With ωB97M-V/SMD//B3LYP-D4, we obtain for the aqueous oxidation of the Ge-Si bond of GeH2(SiH3)-SiH3 (a cluster model of SiGe) by Br2 (3 further explicit waters, etchant at 1 mol/L, one-step oxidation) (remark: this method missed its lab check; ωB97M-V's barriers for Ge and SiGe are far above those from measured etch rates) a ΔG‡(25 °C, largest rise from reactants or any earlier minimum) of 109.6 kJ mol⁻¹, a log10 of the reaction rate per bond in 1/s from the Eyring equation at 25 °C with 1 M etchant of -6.4 and a log_10 of the per-bond second-order Eyring rate constant (M⁻¹ s⁻¹) at 25 °C in the dilute limit of -6.4.
With r2SCAN on HSE06 geometries, we obtain for Mg on B's site in h-BN [P63/mmc] (at the measured lattice, charge +1, spin 1, about C3v symmetry) (remark: such values missed their lab check; not corrected for spin contamination) a spin-spin contribution to the zero-field splitting D of 1979 MHz and an absolute value of the rhombic ZFS parameter E (spin-spin part) of 0.00 MHz.
Calculations on interstitial Ir in alpha-quartz SiO2 [P3221] (charge +2, spin 1/2, about C1 symmetry, nucleus: O with 2 Si at 1.63 to 1.66 Å and 1 Ir at 2.47 Å, 2.47 Å from the atom with the most spin) with HSE06 yield an isotropic ¹⁷O hyperfine constant A_iso of -68.7 MHz, an A_dip(¹⁷O) (A∥ = A_iso + 2A_dip) of -10.6 MHz, a local spin population from Voronoi analysis of 0.072 electrons, a s contribution to the site's PAW-sphere spin magnetisation of 0.008 electrons and an integrated p spin density inside the atomic PAW sphere of 0.050 electrons.
Calculations on an In atom (with a share of the trapped electrons; neighbours O at 2.28, 2.29, 2.34 and 2.42 Å; H at 2.30 Å; nearest metal Zn at 2.81 Å; 1.68 Å from the defect) at an O vacancy with one H 2.1 Å away (charge -1; as H on metal; the missing O was bonded to 3 In and 1 Zn; the metals nearest to the vacant site are Zn at 1.7 Å, In at 1.7 Å, In at 2.1 Å, In at 2.6 Å and Zn at 3.6 Å) in amorphous In-Ga-Zn-O (In:Ga:Zn = 2:1:2) with LAK ΔSCF on r2SCAN geometries (remark: not checked against measurements; a learned potential made the glass; it may ionize in a larger cell; metals trap two of the electrons, and in HSE06 such forms are almost never as stable as charge +1; without the cell's charged background, about 0.2 eV higher per unit of positive charge) yield an In 3d binding energy relative to the average for indium in the defect-free film of -0.12 eV.
Calculations on the reaction Ti(CH3)Cp2* → Ti(CH3)(Cp)* + (Cp)* on Si/Ti-terminated Ti5Si3(0001) with harmonic transition-state theory on rev-vdW-DF2 (remark: this method missed its lab check on barriers; the program warned about an electronic state; an earlier saddle may be higher) yield a log10(k_rev/s⁻¹) at 300 °C, per site at unit coverages of 4.4.
Calculations on an In atom (bonded to 6 O; 3.68 Å from the defect) at interstitial H (charge -1; as a hydroxyl; nearest metals In at 2.7 Å, Zn at 2.7 Å, Ga at 2.8 Å, Zn at 2.8 Å and Zn at 3.3 Å) in amorphous In-Ga-Zn-O (In:Ga:Zn = 5:1:6) with LAK on r2SCAN geometries (remark: such values missed their lab check, which had only other elements; a learned potential made the glass; it may ionize in a larger cell; metals trap two of the electrons, and in HSE06 such forms are almost never as stable as charge +1; the sign means little, as η is near 1) yield a C_Q (e²qQ/h) of ¹¹⁵In of -162 MHz.
Calculations on the dissociation of adsorbed SiH3Cl into adsorbed SiH3 and adsorbed Cl on the Si-terminated (011) surface of PtSi (b < a < c setting) precovered with 15.8 Si per nm² (surface cell area 1.58 nm²) with r2SCAN+rVV10//rev-vdW-DF2 (remark: not checked against measurements; the surface itself rearranges; the layer rearranges into a lower form than its reference; the search may have missed a lower arrangement of the layer) yield a reaction energy E_rxn, non-interacting separate adsorbates of -1.19 eV.
With HSE06, we obtain for a silicon–silver defect pair (Si(Zn)–Ag(Zn)) in zincite (ZnO) (charge +2, spin 1/2, about C1 symmetry, nucleus: Zn with 4 O at 1.96 to 2.02 Å, 2.95 Å from the atom with the most spin) (remark: the isotropic part lacks core polarization) a ⁶⁷Zn Fermi contact parameter a of -6.02 MHz and a Zn-67 anisotropic HFCC A_dip (A∥ = A_iso + 2A_dip) of -0.82 MHz.
Calculations on Rh(CH2CHCH2)(CO)2(ads) → Rh(CH2CCH2)(CO)2(ads) + H(ads) on Si-terminated RhSi(011), MnP structure with axes b < a < c, at an I precoverage of 7.6 nm⁻² (surface cell area 1.58 nm²) with optB88-vdW//rev-vdW-DF2 (remark: the same calculation in rev-vdW-DF2 missed its lab check on clean surfaces' barriers; an adsorbed state may be short-lived) yield an activation energy from the adsorbed reactant of 3.10 eV.
Calculations on the reaction Ti(N(CH3)2)2Cl2* + SiH3* → Ti(N(CH3)2)2Cl* + SiH3Cl* on Si/Ti-terminated C54-TiSi2(131) (axes a < b < c) with RPBE//rev-vdW-DF2 (remark: this method puts whole depositions too far uphill) yield a reaction energy E_rxn, non-interacting separate adsorbates of -0.11 eV.
Calculations on a hydrogen–tin defect pair (H(i)–Sn(Hf)) in m-HfO2 (net magnetization 1 μB (q = 0), 0 μB (q = -1), metastable geometry for q = 0) with r2SCAN (remark: one charge is never the lowest (negative U); it has rearranged away from the named sites; the host also self-traps holes; such barriers missed their lab check, and real ones can be far lower) yield a hole capture barrier from Marcus theory (initial charge state -1) of 0.02 eV.
With rev-vdW-DF2, we obtain for an ordered monolayer of the silanetriol C4H12O3Si (O-H* + R-Si(OH)3 → O-Si(OH)2R* + H2O, R = butyl) on 4H-SiC(0001) with one OH on every top-layer Si atom (3.49 molecules per square nanometre, with 2 in the computational cell) (remark: this kind of calculation missed its lab check; on the hexagonally stacked one of this polytype's two terraces; such tilts were far too large; the silanes aren't cross-linked) a mean chain tilt from the substrate normal of 22 degrees.
With r2SCAN, we obtain for a chromium–gold defect pair (Cr(i)–Au(Si)) in diamond cubic Si (lowest formation energy configuration for each q) a lowest principal value of the force dipole tensor at defect charge q = -1, Fermi level at the top of the valence band (positive when it dilates the crystal) of 1.3 eV, an intermediate principal value of the force dipole tensor (elastic dipole, positive for dilation of the crystal) in the -1 charge state, EF at the valence band top of 6.0 eV and an elastic dipole tensor, max. principal value (q = -1, EF at VBM, > 0 for expansion) of 8.8 eV.
Calculations on the gas-phase dissociation ScCp2(SiH3) → ScCp2 + SiH3 with B2GP-PLYP-D3(BJ)//ωB97X-D3(BJ) (remark: not checked against measurements) yield a BDE at 0 K of 2.61 eV.
With PBEsol on r2SCAN geometries, we obtain for the recoil ejection of N from the surface of rearranged form of amorphous Si3N4 with NH2 and NH (kick along the outward normal to the N atom, which has 3 N-Si bonds to the surface and lies 2.80 Å below the highest atom, 1.16 nm² cell at 0 K) (remark: not checked against measurements; a learned potential made the glass) an energy to remove a neutral N atom to infinity without relaxation of 10.11 eV.
With RPBE + harmonic transition-state theory on rescaled r2SCAN geometries and vibrations, we obtain for helium hopping between interstitial positions in trigonal Ta2N [P-31m] (maximum over directions in the (001) plane, p(He) = 1 bar, assuming infinite dilution and no compound formation) (remark: not checked against measurements; reaching this path from the most stable site may cost more) a log10 P (permeability in atoms/m/s, T = 100 °C) of -53.7, a log10 P (permeability in atoms/m/s, T = 400 °C) of -22.7 and a log10 P (permeability in atoms/m/s, T = 800 °C) of -8.3.
With HSE06, we obtain for a copper–gallium defect pair (Cu(i)–Ga(Al)) in corundum (Al2O3) (charge +2, spin 1/2, about C1 symmetry, nucleus: O with 1 Cu at 1.91 Å and 4 Al at 1.91 to 2.09 Å, 1.91 Å from the atom with the most spin) an isotropic ¹⁷O hyperfine constant A_iso of -37.8 MHz, an A_dip(¹⁷O) (A∥ = A_iso + 2A_dip) of -16.3 MHz, a nuclear quadrupole coupling constant of ¹⁷O of 2.56 MHz, an EFG asymmetry (Vxx − Vyy)/Vzz of 0.76, a local spin population from Voronoi analysis of 0.085 electrons and a s contribution to the site's PAW-sphere spin magnetisation of 0.005 electrons.
With DD-r2SCAN, we obtain for carbon in an interstitial position (C(i)) in cubic GaAs (total spin moment of 2 μB in the 0 charge state and 1 μB in the -1 charge state) (remark: the spin is unsure; other motions may carry the capture; one vibration describes it poorly; such barriers missed their lab check, and real ones can be far lower) a hole capture barrier from Marcus theory (initial charge state -1) of 0.24 eV.
With PBEsol ΔSCF on r2SCAN+rVV10 geometries, we obtain for a surface Ga atom (bonded to 3 N, and to C of the adsorbate; 0.2 Å above the adsorbate-free surface's top heavy atom) beside reacted SiHMe3 (split into C2H7Si (on N) and CH3 (on Ga)) on bare GaN(10-10) (coverage 1.01 per nm²) (remark: its lab check passed, but had no case like this; other products may be lower) a Ga 2p3/2 core-level shift with respect to the substrate line of 0.29 eV.
Calculations on a V_N–O pair near the Al2O3/Al0.25Ga0.75N(0001) heterointerface (interface 1 (Al2O3 on Ga-polar Al0.25Ga0.75N(0001)), 1.5 Å into the Al0.25Ga0.75N) with HSE06 (remark: one site in one model; the defect moves or rebonds away from this site; a lower state of another sort isn't counted; not checked against measurements) yield a binding energy with respect to free atomic oxygen (positive if favorable) for a Fermi level at the Al0.25Ga0.75N valence band edge of 4.04 eV.
Calculations on the product complex of the gas-phase protonolysis Al(N(CH3)2)3 + HBr → Al(N(CH3)2)2Br + HN(CH3)2 (S = 0) with ωB97M-V//ωB97X-D3(BJ) (remark: not checked against measurements) yield an enthalpy relative to the separated reactants at 298 K of -208.7 kJ mol⁻¹.
With transition-state theory on r2SCAN+rVV10, we obtain for the reaction Sr-O + NH3 → Sr-NH2 + H-O of one molecule with one Sr-O bond in amorphous SrTiO3 (at one 2.5 Å bond picked as typical, with the attacked Sr bonded to 8 O, and the leaving O to 1 Ti and 4 Sr at angles of 87°, 95°, 104° and 105° to the bond) (remark: not checked against measurements; a learned potential made the glass; other bonds change too; may be several orders of magnitude too high; the search is unsure in glasses with a metal; the attacked bond doesn't fully break; no tunnelling or back reaction) a reaction rate per bond at 25 °C in equilibrium with a gas reservoir at 1 bar (log10 of the value in s⁻¹) of -23.8.
Calculations on tin replacing lanthanum (Sn(La)) in hexagonal La2O3 (total spin moment of 1 μB in the -2 charge state and 0 μB in the -3 charge state) with HSE06 (remark: one charge is never the lowest (negative U); the same atoms are lower as another defect; such values missed their lab check) yield a ΔE_rel at q = -2, initial geometry q = -3 of 0.92 eV, a Huang–Rhys factor on the q = -2 potential energy surface, starting from the q = -3 structure of 41, an energy of the effective phonon mode at charge -2, 1D configuration coordinate for the -2/-3 transition of 17 meV, a ΔE_rel at q = -3, initial geometry q = -2 of 0.99 eV, a Huang–Rhys factor on the q = -3 potential energy surface, starting from the q = -2 structure of 40 and an energy of the effective phonon mode at charge -3, 1D configuration coordinate for the -2/-3 transition of 19 meV.
Calculations on an O atom (bonded to 3 In and 1 Zn at 2.10 to 2.28 Å) in amorphous indium zinc oxide with an atomic In:Zn ratio of 5:1 (quenched sample no. 7, free of defects) with HSE06 on r2SCAN geometries (remark: such values missed their lab check; a learned potential made the glass) yield a nuclear quadrupole coupling constant C_Q of ¹⁷O of 1.43 MHz.
Calculations on interstitial hydrogen near the interfaces of a HfO2/SiO2 bilayer dielectric on Si(110) (upper (110) Si/SiO2 face, interface 1, 0.6 Å into Si, bonded to 1 Si (charge +1) or 1 Si (charge -1)) with TASK (remark: one site in one model; its depth differs with its charge; the same calculation in HSE06 missed its lab check) yield a (+1/-1) charge transition level above the Si VBM of 0.79 eV.
Calculations on the aqueous Si–Ge oxidation reaction between H2O2 and the Si(GeH3)(OH)2–GeH3 molecular cluster model of SiGe (stepwise oxidative pathway, 1 M etchant, 4 added explicit waters) with LC-ωPBE-D3(BJ)/SMD//B3LYP-D4 (remark: this method missed its lab check) yield a Gibbs energy change ΔG for forming the prereaction complex from the separated reactants at 25 °C of 14.7 kJ mol⁻¹, a Gibbs energy of activation for TS1 measured from the separated reactants (Si-O formation and H transfer, 25 °C) of 69.8 kJ mol⁻¹, a relative Gibbs energy of the intermediate adduct (25 °C, separated reactants taken as zero) of 67.5 kJ mol⁻¹, a Gibbs energy of the second transition state relative to the separated reactants, Ge-O forms, Si-Ge breaks, O-O breaks and 2 H transfers, 25 °C of 99.9 kJ mol⁻¹ and a relative free energy of the product complex (PC) at 25 °C, with the sum of the isolated reactants set to zero of -448.4 kJ mol⁻¹.
Calculations on grain-boundary Ir in bcc Mo, S3 (111)[1-10] symmetric tilt boundary (most stable site, solute coverage of 1 atom per 0.69 nm²) with r2SCAN yield a minimum Ir-Mo distance from the solute of 2.48 Å, a net Bader charge of the Ir solute of -1.51 e and a Voronoi cell volume of the Ir solute of 15.2 Å³.
Calculations on C on N's site next to Ge on Al's site in wurtzite AlN [P63mc] (charge -1, spin 1/2, about Cs symmetry, nucleus: C with 1 Ge at 1.91 Å and 3 Al at 1.93 to 1.95 Å, part of the defect, 1.91 Å from the atom with the most spin) with HSE06 (remark: this charge is never the stable one; rough, as it's sensitive to the k-mesh) yield an A_iso(¹³C) of 2.37 MHz and an axial component b of the carbon-13 hyperfine tensor (A∥ = a + 2b) of 0.79 MHz.
With B3LYP-D4/C-PCM with no outer waters, we obtain for [Hf(C2H3O2)2(H2O)4]²⁺ in aqueous solution (dodecahedral, singlet, ligand bound by 4 carboxyl O; ligand, in any protonation state: acetate) a highest harmonic vibrational frequency of 3809 cm-1.
With ωB97M-V//ωB97X-D3(BJ), we obtain for the gas-phase dissociation GeCl3(hfac)⁻ → GeCl2(hfac)⁻ (rearranged) + Cl (hfac: hexafluoroacetylacetonato) (remark: not checked against measurements) an E_diss at 0 K of 2.11 eV.
With optB86b-vdW on r2SCAN geometries, we obtain for Be in solid solution in hexagonal TaSi2 [P6222] (element-rich limits at μi = μi(pure element) or where a vacancy formation energy reaches zero, other compounds neglected) (remark: not checked against measurements) a Q_int (equilibrium, Ta-rich, from the most stable site) of 3.64 eV and a Q_int (equilibrium, Si-rich, from the most stable site) of 2.96 eV.
With r2SCAN+rVV10 on rev-vdW-DF2 geometries, we obtain for an ordered monolayer of the phosphonic acid C11H25O4P (R-PO(OH)2 → RPO3H* + H*, R = 11-hydroxyundecyl, H* on a surface anion) on adsorbate-free rutile-type SnO2(110) (2.33 molecules per square nanometre, with 1 in the computational cell) (remark: this kind of calculation missed its lab check; sensitive to the slab's thickness; such changes were mostly too negative; protons moved, so the layer isn't quite the equation's product) a ΔΦ (vacuum level shift, no band bending) of -1.27 eV.